Simulation summary

r2SCAN gives a Pd substitutional on Ni (site 3 of 3) in Pt6Ni5P (space group Immm) (10% Pd doping) a density of states within about 0.4 eV of the Fermi level of 0.816 states/eV per atom, a spin polarisation near the Fermi level of -55.42 %, a net spin moment of the cell of 10.72 μB and a largest spin moment on one atom of 1.095 μB.
r2SCAN gives Ca2AgAu3Ge2S8 (space group P2) a density of 5.187 g/cm³, a mean distance to the nearest neighbour of 2.338 Å, a lattice constant a of 6.416 Å, a lattice constant b of 7.008 Å, a lattice constant c of 8.411 Å and a β of the conventional cell of 91.94 °.
PBEsol gives neutral In on the Ni site in Ni4CuIn (space group F-43m) (24-atom cell, chemical potentials of the pure elements) (remark: not the ground state; doubtful) a formation energy of 1.03 eV.
HSE06 gives Nb5AlSn2 (space group I4/mcm) a density of states within about 0.4 eV of the Fermi level of 0.489 states/eV per atom.
LDA gives neutral Ar at an interstitial site in BaOsFeO6 (space group P312) (27-atom cell, chemical potentials of the pure elements) (remark: doubtful: it includes the strain energy of another functional's geometry) a formation energy of 2.44 eV.
r2SCAN predicts that TiNb2Ga2 (space group P4/mbm) has a lattice constant a of 6.871 Å, a lattice constant c of 3.514 Å, a density of 7.469 g/cm³, a mean distance to the nearest neighbour of 2.577 Å and a shortest distance between two atoms of 2.476 Å.
r2SCAN gives HfCoGe (space group Pnma) a volume of 14.9 Å³/atom.
rVV10 gives the (010) face of Li2Ba2ZrS5 (space group C2/m) (4.0 Å thick) an electron affinity of 3.01 eV.
AM05 predicts that the (010) face of Cd3Zn2S3Te2 (space group Cm) (6.3 Å thick) (remark: doubtful: it includes the strain energy of another functional's geometry) has a surface energy of 0.35 J/m2.
N12 gives a neutral H interstitial in TaNb2P3 (space group Cm) (48-atom cell) a calculated gap between filled and empty levels of 0.000 eV.
r2SCAN predicts that neutral interstitial Y in Y6SbTe3S2 (space group C2/m) (36-atom cell, chemical potentials of the pure elements) has a formation energy of 4.23 eV.
r2SCAN predicts that the (101) face of NbRh (space group P4/mmm) (9.1 Å thick) has a work function of 4.55 eV.
HISS predicts that the (110) face of TiGeO4 (space group C2/m) (3.5 Å thick) has an ionization energy of 9.69 eV.
HSE06 predicts that an Al substitutional on Ga in Pt4Zn3Ga (space group C2/m) (1 out of 4) (remark: doubtful: it includes the strain energy of another functional's geometry) has a substitution energy of -0.88 eV.
In the lab, undoped Cu2ZnSiSe4 (orthorhombic, wurtzite-derived, Pmn21) shows a band gap of 2.2 eV. HSE03 predicts that a Sb substitutional on Zn in wurtzite-stannite Cu2ZnSiSe4 (1 out of 4) has a calculated widest gap near the Fermi level of 0.637 eV, a calculated gap between filled and empty levels of 0.637 eV, a net spin moment of the cell of 1 μB and a largest spin moment on one atom of 0.347 μB.
r2SCAN gives the (010) face of CaCuBi (space group Pnma) (11.5 Å thick) (remark: doubtful) a surface energy of 0.76 J/m2.
HISS gives NbAu2 (space group P6/mmm) a density of states within about 0.4 eV of the Fermi level of 0.233 states/eV per atom.
HSE06 predicts that the (100) face of La2Rh2In3 (space group C2/m) (14.1 Å thick) has a calculated band gap of 0.00 eV.
r²SCAN+SOC gives V2MoPd (space group P4/mmm) a formation energy of -0.11 eV/atom.
PBEsol gives V substituting for Hf (site 1 of 2) in Hf3ZrO8 (space group C2/m) (1 in 12) a net spin moment of the cell of 1 μB and a largest spin moment on one atom of 0.837 μB.
SevenNet-l3i5 (machine-learned potential) predicts that LuBiO4 (space group P2/c) (remark: doubtful) has a lowest optical phonon at the zone centre (negative if imaginary) of 54.74 cm⁻¹.
r2SCAN predicts that the (001) face of CaMg4Pd2 (space group P4_2/mnm) (11.0 Å thick) has a surface energy of 0.96 J/m2.
PBEsol predicts that Rh2CuNiAl2 (space group Fmm2) has a volume of 15.1 Å³/atom.
r2SCAN predicts that a neutral O vacancy in Ba2YAuO6 (space group Fm-3m) (40-atom cell) has a mean outward shift of the defect site's first shell of neighbours of -0.124 Å and a largest shift of a host atom of 0.235 Å.